First-principles data

Mg₂CdZnTe₄ in P3m1 / rSCAN / calculated smallest direct gap: 1.598 eV
RuCoAl in Cmcm, (001)-plane biaxial strain: -1.6% / PBEsol+SOC / magnetic moment: 0.64 μ_B/atom
Rb₂PdS₂ in Immm, +0.5% strain applied along the [100] axis / r²SCAN / volume: 26.6 Å³ per atom
Rb₄KH₅ in R-3m / r2SCAN+D4 / static ε_r: 7.3
Nb₆TeSe in Pm-3 / r²SCAN / volume: 17.7 Å³ per atom
Ca2TeBr2 in C2/m / optB88-vdW / volume: 32.3 Å³ per atom
MgMoPt₆ in P4/mmm / GGA-PBEsol / room-temperature resistivity: 26.4 uOhm cm
CaYC4 in Cmmm, +2% uniaxial strain along [001] / PET-MAD-S 1.6 (machine-learned potential) / lowest zone-center optical phonon frequency (negative if imaginary): 98.74 cm-1
Sc₂GeC in P6₃/mmc / DFT-LDA / density of electronic states g(E) within roughly 0.2 eV on either side of the Fermi level: 0.294 states/eV per atom
NbMnRuIr in F-43m, +0.5% biaxial strain in the (111) plane / HSE12s / magnetic moment: 1.24 μ_B/atom
AgCuSc₂S₄ in I-42m / r²SCAN / bulk elastic modulus: 68 GPa
Pt3Cd in Cmmm, on the lattice of Pt3In / r2SCAN-L / calculated E_gap: 0.00 eV
Cu₂GaAlSe₄ in I-4 / GGA-PBEsol / lowest zone-center optical phonon frequency (negative if imaginary): 62.40 cm-1
CdHg3S4 in R3m, at 0.5 GPa / HSE / volume: 25.7 Å³ per atom
Hf₂ZrS₃Se₃ in P3m1, 2 GPa / DFT-LDA (remark: doubtful: the gap is so narrow that the bands may be crossed or inverted) / calculated smallest direct gap: 0.815 eV
PtAg3 in Pm-3m, +2% uniaxial strain along [111] / r²SCAN / density of electronic states g(E) within roughly 0.2 eV on either side of the Fermi level: 0.279 states/eV per atom / average Fermi velocity: 9.936 10⁵ m/s / strain energy: 3.063 meV/atom / uniaxial stress (tension positive): 2.931 GPa